Simulation summary

| Compound | Space group | Case | Functional | Remark | Result |
|---|---|---|---|---|---|
| MgSe$_2$Zn | #115 | Bi$_{\mathrm{Mg}}$, atomically ordered alloy | r2SCAN+rVV10 | - | distance from the Bi atom to its nearest neighbour, Se (charge 0) 2.78 Å; displacement of the Bi atom from the lattice site (charge 0) 0.67 Å |
| alpha-Al$_2$O$_3$ | #167 | C$_{\mathrm{Al}}$-C$_{\mathrm{O}}$ associate, charge 0, spin 1/2, about C1 symmetry, nucleus: O with 1 C at 1.37 Å and 3 Al at 2.00 to 2.16 Å, 2.36 Å from the atom with the most spin | DFT-HSE06 | - | isotropic ¹⁷O hyperfine coupling a -14.7 MHz; axial ¹⁷O hyperfine coupling b (A∥ = a + 2b) -6.25 MHz; quadrupole coupling eQVzz/h of ¹⁷O -8.73 MHz; field-gradient asymmetry η 0.27; net spin on the atom (in its Voronoi cell) 0.029 electrons; net s spin on the atom (in its PAW sphere) 0.002 electrons |
| 4H-CSi | - | Ga$_{\mathrm{Si}}$-Ga$_{\mathrm{Si}}$ associate, 4H polytype, charge -1, spin 1/2, on the hexagonal site of Si and the hexagonal site of Si, about Cs symmetry, nucleus: Ga with 4 C at 1.98 to 2.03 Å, part of the defect, 2.01 Å from the atom with the most spin, mean of 2 alike | PBEsol on HSE06 geometries | the isotropic part lacks core polarization | isotropic ⁶⁹Ga hyperfine coupling a -44.5 MHz; axial ⁶⁹Ga hyperfine coupling b (A∥ = a + 2b) 17.6 MHz |
| β-Si3N4 | P63/m | Hf on Si's site, neutral | r2SCAN + T-matrix | not checked against measurements; this method makes the pure crystal's conductivity far too high | lowest resonant phonon-scattering frequency (sharp or broad, from the scattering phase shifts) 3.0 THz |
| Mo at the coincidence interface of Rh(111) with bcc Ta(110) | - | 0.75 nm² of interface per solute atom, supercell with 6:5 surface cells, rotation angle 19.5°, in-plane strains in Ta of -0.4% and -2.4% | DFT-r2SCAN | this method missed its lab check; an idealized interface, with no sites tried inside the Ta; the host has moments that may be an artifact; the conductor would break within itself first | Rice-Wang change in the work of separation per solute atom (negative if embrittling) (solute on the Ta fracture surface) 2.13 eV; change in the work of separation per area (solute on the Ta fracture surface) 0.45 J/m² |
| amorphous InGaO_x (In/Ga = 1/5) | - | O atom (bonded to 3 Ga at 1.82 to 2.02 Å), pristine, quenched model 4 | HSE06 on r2SCAN geometries | such values missed their lab check; a learned potential made the glass | quadrupole coupling C_Q of ¹⁷O 4.61 MHz |
| bare Mo(110) | - | band of the Si-C stretch of CH3 bonded to Si (one mode per cell) at the reacting site before the step Cl* + SiMe3* → SiMe3Cl (earlier: SiMe3Cl dissociates at its bond to Cl), 1.1 nm² cell | r2SCAN+rVV10 | not checked against measurements | infrared intensity (per cell, field normal to the surface) 2.1 km/mol |
| amorphous InZnO_x (In/Zn = 1/1) | - | nearest metal to an H on metal at an O vacancy holding two H (charge 0) | DFT-r2SCAN | such values missed their lab check; a learned potential made the glass; some sites aren't minima in HSE06; some sites include a lasting rearrangement of the glass | size of the quadrupole coupling C_Q of ⁶⁷Zn (mean over 5 sites where that is Zn) 21.0 MHz; size of the quadrupole coupling C_Q of ⁶⁷Zn (lowest of 5 sites where that is Zn) 10.1 MHz; size of the quadrupole coupling C_Q of ⁶⁷Zn (highest of 5 sites where that is Zn) 33.0 MHz; scatter (1σ) of the size of the quadrupole coupling C_Q of ⁶⁷Zn (over 5 sites where that is Zn) 8.3 MHz |
| Ta | #136 | dissolved Mn | DFT-r2SCAN | this method missed its lab check | equilibrium activation energy of diffusion as an interstitial, from its most stable site 3.45 eV |
| Si-Ge bond oxidation by H$_2$O$_2$ + F⁻ (aqueous, SiGe cluster model Si(GeH$_3$)$_2$(OH)-GeH$_3$) | - | 3 extra explicit H2O, preassociated etchant at 1 mol/L, multistep oxidation | r2SCAN-D4/SMD//B3LYP-D4 | this method missed its lab check | Gibbs energy of the reactant complex relative to the separated reactants (25 °C) 2.5 kJ/mol; Gibbs energy of the first transition state relative to the separated reactants (Si-O forms and H transfer, 25 °C) 53.4 kJ/mol; Gibbs energy of the intermediate relative to the separated reactants (adduct, 25 °C) 43.5 kJ/mol; Gibbs energy of the second transition state relative to the separated reactants (Ge-O forms, Si-Ge breaks, O-O breaks and H transfer, 25 °C) 36.7 kJ/mol; Gibbs energy of the product complex relative to the separated reactants (25 °C) -424.3 kJ/mol |
| amorphous Ga-Zn oxide (Ga:Zn = 5:1) | - | Ga atom (with a share of the trapped electrons; neighbours O at 1.86 and 1.98 Å; H at 1.63 Å; nearest metal Ga at 2.56 Å; 1.62 Å from the defect) at an O vacancy with one H 2.9 Å away (charge -1; as H on metal; the missing O was bonded to 3 Ga; the metals nearest to the vacant site are Ga at 1.5 Å, Ga at 1.6 Å, Ga at 2.1 Å, Ga at 3.1 Å and Ga at 3.5 Å) | r2SCAN ΔSCF | not checked against measurements; a learned potential made the glass; metals trap two of the electrons; without the cell's charged background, about 0.2 eV higher per unit of positive charge | core-level Ga 2p binding-energy shift (relative to its element's mean in the defect-free film) -0.59 eV |
| α-cristobalite SiO2(101) with 4.9 single silanols per nm² | - | band of the antisymmetric Hf-Cl stretch of Cl bonded to Hf (mixed with the skeletal bend at Hf bonded to two Cl and three O; 2 modes per cell) at the reacting site after the step O-HfCl3* + iPrOH → O-HfCl2(OiPr)* + HCl (earlier: HfCl4 binds at O-H and loses Cl as HCl), 1.6 nm² cell | DFT-PBEsol | not checked against measurements; another conformer than in r2SCAN+rVV10; the product may have lower forms; less sure, as it couples to atoms that were held | infrared intensity (per cell, field normal to the surface) 8.7 km/mol |
| MgO | Fm-3m | B on Mg's site next to N on O's site, charge 0, Cs symmetry, local vibrational mode: the 2nd highest of 4 | PBEsol at r2SCAN's lattice | its lab check passed, but had no case like this | harmonic wavenumber 938 cm-1 |
| a Si vacancy near the interface of nitrided SiO2 on the polar faces of 4H-SiC | - | 1.3 Å into the 4H-SiC from interface 2, the C face, (000-1), of 4H-SiC against nitrided SiO2, at a site bonded to 2 C + 2 N | DFT-HSE06 | one site in one model; the defect moves or rebonds away from this site | net spin moment (charge state +1) 1 μB; shortest distance across the vacancy, N-C (charge state +1) 1.49 Å; largest Hirshfeld spin of one atom, on C (charge state +1) 0.43 μB |
| clean monoclinic HfO$_2$($\bar{1}$11) slab | - | C atom (in C2H6ClSi; bonded to 3 H and Si; one of 2 alike) of reacted SiMe2Cl2 (split into C2H6ClSi (on Hf and O) and Cl (on Hf)), adsorbed at an areal density of 0.76/nm² | r2SCAN+rVV10 | other products may be lower | bond length C-H 1.09 Å; bond length C-Si 1.84 Å; height above the adsorbate-free surface's top heavy atom 2.8 Å |
| H$_2$ adsorbate on the clean (111) surface of nickel | - | molecular adsorbate, areal density 1.20 nm⁻² | r2SCAN+rVV10 | partly dissociated, with a bond stretched by over 18%; at best metastable, as a reacted form is lower in r2SCAN+rVV10 | deformation energy of the surface 0.05 eV; deformation energy of the adsorbate 0.26 eV; interaction energy of the deformed adsorbate and surface -0.65 eV; nonlocal dispersion term of the adsorption energy -0.07 eV; zero-point energy change on adsorption 0.09 eV; highest harmonic wavenumber of the adsorbate 2610 cm-1 |
| dissociation of adsorbed CH$_3$CHCH$_2$ into adsorbed CH$_2$CHCH$_2$ and H on Al(CH$_3$)-precovered Al/Rh-terminated RhAl(110) (5.9 Al(CH$_3$)/nm²) | - | surface cell area 1.01 nm² | r2SCAN+rVV10//rev-vdW-DF2 | not checked against measurements; the surface itself rearranges; an adsorbed state may be short-lived | reaction energy (each species adsorbed separately) 1.22 eV |
| the gas-phase abstraction SiH(CH3)3 + Cl → SiH(CH2)(CH3)2 + HCl | - | - | CCSD(T)//ωB97X-D3(BJ) | the same calculation in ωB97M-V missed its lab check on activation energies; the saddle lies below the separated products | activation enthalpy at 298 K (from separated reactants, doublet path) -7.2 kJ/mol |
| ZnO(0001) (wurtzite, hydroxylated, 5.6 bridging OH/nm²) | - | C atom (in C6H15InN; bonded to 2 H and 2 C) of the adsorbed product of the step O-H* + InMe2(dmp) → O-InMe(dmp)* + CH4 (dmp = 3-dimethylaminopropyl), adsorbed at an areal density of 0.92/nm² | r2SCAN ΔSCF on r2SCAN+rVV10 geometries | its lab check passed, but had no case like this; the slab has an unscreened polarization field; the slab's own field lowers the top's lines by roughly 0.2 eV against the substrate's; the product may have lower forms | core-level C 1s binding energy (from the vacuum level of the adsorbate-free surface, calibrated to one measured line) 288.33 eV |
| dimerized Si$_{0.5}$Ge$_{0.5}$(100)-(2×1) with all dimer atoms singly capped by chlorine | - | etch step (*Si)GeCl3 + *Si-Cl → *Si-*Si + GeCl4(g), where the two that stay were already bonded before the step (GeCl4 leaving, with a neighbour's Cl; once the site has reacted with 2 HCl), surface Ge with pre-reaction bonds to Cl of 2.15, 2.16 and 2.16 Å and to Si of 2.45 Å, of which the 2.45 Å one breaks, lateral cell area 1.22 nm² | HSE06-D3(BJ)//r2SCAN+rVV10 | includes the strain of a crowded layer; its k-points omit Γ, so the gap may be too wide; may include the relief of strain in an etched pit; one random arrangement of the alloy | calculated gap of the thin slab with its surface states (after the step, with any gaseous product gone) 1.43 eV; highest occupied level of the slab (after the step, with any gaseous product gone, relative to vacuum) -6.55 eV; lowest unoccupied level of the slab (after the step, with any gaseous product gone, relative to vacuum) -5.12 eV |
| [Hf(HPO$_4$)(OH)(H$_2$O)$_4$]+ (solvent: water) | - | pentagonal bipyramidal, singlet, ligand bound by 2 phosphoryl O, protonated at phosphoryl O; ligand, in any protonation state: phosphate | ωB97M-V/SMD//B3LYP-D4 with no outer waters | - | HOMO energy -10.696 eV; LUMO energy (may be a diffuse state) 0.400 eV; continuum solvation energy -594.6 kJ/mol; dipole moment (about the center of mass) 30.90 D |
| reaction Mo(N(CH3)2)4* → Mo(CH3NCH2)(N(CH3)2)3* + H* on Si-terminated tetragonal MoSi2(112) precovered with 4.8 I per nm² | - | surface cell area 1.65 nm² | rev-vdW-DF2 | the layer rearranges into a higher form than its reference, and a lower one may exist | C-H distance in the transition state (breaking bond) 1.69 Å; magnitude of the transition state's imaginary frequency (rigid slab) 403 cm-1; net Bader charge on the adsorbate in the transition state 0.33 e; zero-point correction to the forward barrier -0.15 eV |
| NV | #225 | pure shear stress on the (110) plane in the [1$\bar{1}$0] direction | DFT-r2SCAN | in r2SCAN the structure is unstable, or nearly so, even before it's strained; run without spin, though a magnetic state lies lower at the highest stress | volume change (at 21% shear strain) 6.1 %; volume change (at 24.5% shear strain) 7.9 %; volume change (at 28% shear strain) 9.7 % |
| hmds⁻-forming DEA pathway of gaseous AsCl$_2$(hmds), e⁻ + AsCl$_2$(hmds) → AsCl$_2$ + hmds⁻ | - | hmds: bis(trimethylsilyl)amido | r2SCAN-D4//ωB97X-D3(BJ) | not checked against measurements | thermochemical threshold energy at 0 K 0.49 eV |